Computed values

Formula, Case, Theory, Remark, kt2 (electromechanical coupling) [%]
w-GaN:La with La at 25% of cation sites, "relaxed lattice parameters and positions (zero stress), one Ga36La12N48 SQS, no configurational averaging", hybrid DFT (HSE06), not checked against measurements, 2.5
wurtzite ZnO with Na on 4.17% of the cation sites and compensating vacancies on 2.08% of the O sites, "stress-free, one quasi-random Zn46Na2O47 cell", DFT-PBEsol, not checked against measurements, 7.7
Ga-Gd co-doped wurtzite AlN with 8.33% Ga and 8.33% Gd on the cation sites, "relaxed lattice parameters and positions (zero stress), one Al40Ga4Gd4N48 SQS, no configurational averaging", r²SCAN+rVV10, this method missed its lab check, 6.7
Mg-Ge co-doped wurtzite AlN with 12.5% Mg and 12.5% Ge on the cation sites, "relaxed lattice parameters and positions (zero stress), one Al36Mg6Ge6N48 SQS, no configurational averaging", DFT-PBEsol, the same calculation in r2SCAN+rVV10 missed its lab check, 6.9
w-Al0.75Sc0.25N:Y with Y at 8.33% of cation sites, "film orientation (0001), +1% biaxial strain, Al32Sc12Y4N48 simulation cell, one quasi-random structure", DFT-PBEsol, the same calculation in r2SCAN+rVV10 missed its lab check, 24.9
Be-Ti co-doped wurtzite GaN with 16.7% Be and 16.7% Ti on the cation sites, "relaxed lattice parameters and positions (zero stress), one Ga32Be8Ti8N48 SQS, no configurational averaging", DFT (r2SCAN), not checked against measurements, 3.0
w-Al0.75Sc0.25N:La with La at 8.33% of cation sites, "film orientation (0001), -1% biaxial strain, Al32Sc12La4N48 simulation cell, one quasi-random structure", DFT-PBEsol, the same calculation in r2SCAN+rVV10 missed its lab check, 14.1
Zn-Ti co-doped wurtzite AlN with 16.7% Zn and 16.7% Ti on the cation sites, "film orientation (0001), -2% biaxial strain, Al32Zn8Ti8N48 simulation cell, one quasi-random structure", DFT (r2SCAN), the same calculation in r2SCAN+rVV10 missed its lab check, 2.9
w-AlN:Sc with Sc at 4.17% of cation sites, "relaxed lattice parameters and positions (zero stress), one Al46Sc2N48 SQS, no configurational averaging", DFT (r2SCAN), the same calculation in r2SCAN+rVV10 missed its lab check, 7.4
w-Al0.75Sc0.25N with Zn at 12.5% of the metal sites and charge-balancing vacancies at 4.17% of the N sites, "relaxed lattice parameters and positions (zero stress), one Al30Sc12Zn6N46 SQS, no configurational averaging", DFT-PBEsol, the same calculation in r2SCAN+rVV10 missed its lab check, 22.0
w-AlN:La with La at 8.33% of cation sites, "film orientation (0001), +1% biaxial strain, Al44La4N48 simulation cell, one quasi-random structure", r²SCAN+rVV10, this method missed its lab check, 8.2
Zn-Mo co-doped wurtzite AlN with 25% Zn and 8.33% Mo on the cation sites, "relaxed lattice parameters and positions (zero stress), one Al32Zn12Mo4N48 SQS, no configurational averaging", hybrid DFT (HSE06), the same calculation in r2SCAN+rVV10 missed its lab check, 4.5